DFT results

* PdPbF6 in R-3m: DFT-r2SCAN volume 13.4 Å³/atom
* RuCu4Al10 in I4/mmm, neutral vacant Al site (Va_{Al}) (site 2 of 3), 30 atoms/cell: BEEF-vdW density of states within about 0.4 eV of the Fermi level 0.389 states/eV per atom
* ThCr2Si2-type BaRh2As2 in I4/mmm: DFT-PBEsol formation energy -0.84 eV/atom
* Ca5Pd4Au in P4/mmm, (110) face, 9.9 Å thick: DFT-r2SCAN mean distance to the nearest neighbour 2.911 Å, distance between the film's outermost nuclei 7.694 Å, shortest distance between two atoms 2.851 Å
* Hg2Zn2STe3 in P1: N12 volume 29.3 Å³/atom
* WFeCo2 in P4/mmm, Ti substituting for W, 1 in 8: MS-PBEl density of states within about 0.4 eV of the Fermi level 0.644 states/eV per atom
* In2AlN3 in P-3m1, (10-10) face, 8.2 Å thick: SG4 (remark: doubtful: it includes the strain energy of another functional's geometry) surface energy 2.13 J/m2
* ZrNb2MoS8 in P3m1, Cr-for-Nb substitution (Cr_{Nb}) (site 1 of 2), 1/6 substitution: PBEsol+DMFT largest lasting moment of a d shell in the paramagnet 2.024 μB, largest instantaneous moment of a d shell 2.633 μB
* LaPdGa in P-62m, In-for-Pd substitution (In_{Pd}) (next to 3 Ga and 6 La), x_In = 11.1%: HISS density of states within about 0.4 eV of the Fermi level 0.477 states/eV per atom
* In3AlPSb3 in R3m: PET-OMAD-S (machine-learned potential) bulk modulus 47 GPa
* inverse perovskite Sc3InN: AM05 density of states within about 0.4 eV of the Fermi level 0.451 states/eV per atom
* ScTiIrCo in F-43m, neutral Sc-on-Ir antisite defect (Sc_{Ir}), 32 atoms/cell: DFT (LDA) density of states within about 0.4 eV of the Fermi level 0.876 states/eV per atom, net spin moment of the cell 0.000 μB, largest spin moment on one atom 0.000 μB